transition-state theory on rev-vdW-DF2//r2SCAN+rVV10 gives MoCl5 adsorbed on a full inhibitor layer of acetone (bound by acetone → C3H5O* + ½ H2; 4.7 per nm²) on clean W(110) (1.48 nm² supercell) (remark: not checked against measurements; each molecule is taken to wait as the bound ion; the adsorbed precursor is ionized, so this holds only at about one per cell; with estimated vibrations) an Arrhenius activation energy Ea,des for desorption of the intact molecule, T = 400 °C of 1.39 eV, a base-10 logarithm of the rate constant for desorption of the intact molecule in s⁻¹ at 250 °C of 3.4, a base-10 logarithm of the rate constant for desorption of the intact molecule in s⁻¹ at 400 °C of 6.5 and a base-10 logarithm of the rate constant for desorption of the intact molecule in s⁻¹ at 550 °C of 8.3.
transition-state theory on rev-vdW-DF2//r2SCAN+rVV10 predicts that tris(methylcyclopentadienyl)yttrium adsorbed on amorphous SiO2 with 4.1 OH per 100 Å² of surface (1.45 nm² supercell) (remark: not checked against measurements; one patch of a glass that a learned potential made; the slab has a lower form) has an Arrhenius activation energy Ea,des for desorption of the intact molecule, T = 250 °C of 1.13 eV, a base-10 logarithm of the rate constant for desorption of the intact molecule in s⁻¹ at 150 °C of 6.0, a base-10 logarithm of the rate constant for desorption of the intact molecule in s⁻¹ at 250 °C of 8.6, a base-10 logarithm of the rate constant for desorption of the intact molecule in s⁻¹ at 350 °C of 10.3 and a base-10 logarithm of the rate constant for desorption of the intact molecule in s⁻¹ at 450 °C of 11.5.
transition-state theory on rev-vdW-DF2//r2SCAN+rVV10 predicts that HfI4 adsorbed on a full inhibitor layer of (dimethylamino)trimethylsilane (bound by SiMe3(NMe2) + H* → SiC3H9* + C2H7N; 2.5 per nm²) on amorphous HfO2 with 6.7 OH per 100 Å² of surface (1.19 nm² supercell) (remark: not checked against measurements; one patch of a glass that a learned potential made; with estimated vibrations) has an Arrhenius activation energy Ea,des for desorption of the intact molecule, T = 250 °C of 0.58 eV, a base-10 logarithm of the rate constant for desorption of the intact molecule in s⁻¹ at 150 °C of 11.6 and a base-10 logarithm of the rate constant for desorption of the intact molecule in s⁻¹ at 250 °C of 13.0.
transition-state theory on rev-vdW-DF2//r2SCAN+rVV10 gives HfCl4 adsorbed on a full inhibitor layer of imidazole (bound by imidazole → C3H3N2* + ½ H2; 4.4 per nm²), less one molecule per cell, on bare Ru(0001) (1.57 nm² cell) (remark: not checked against measurements; with estimated vibrations) an Arrhenius activation energy Ea,des for desorption of the intact molecule, T = 250 °C of 2.27 eV, a base-10 logarithm of the rate constant for desorption of the intact molecule in s⁻¹ at 150 °C of -9.4, a base-10 logarithm of the rate constant for desorption of the intact molecule in s⁻¹ at 250 °C of -4.2 and a base-10 logarithm of the rate constant for desorption of the intact molecule in s⁻¹ at 350 °C of -0.7.
transition-state theory on r2SCAN+rVV10 predicts that MoCl5 adsorbed on a full inhibitor layer of acetone (bound by acetone → C3H5O* + ½ H2; 3.4 per nm²) on clean TiN (100) facet (1.78 nm² supercell) (remark: not checked against measurements; with estimated vibrations) has an Arrhenius activation energy Ea,des for desorption of the intact molecule, T = 400 °C of 2.87 eV, a log10 of the prefactor of molecular desorption in s⁻¹ at 400 °C of 19.3, a base-10 logarithm of the rate constant for desorption of the intact molecule in s⁻¹ at 250 °C of -8.4, a base-10 logarithm of the rate constant for desorption of the intact molecule in s⁻¹ at 400 °C of -2.2 and a base-10 logarithm of the rate constant for desorption of the intact molecule in s⁻¹ at 550 °C of 1.7.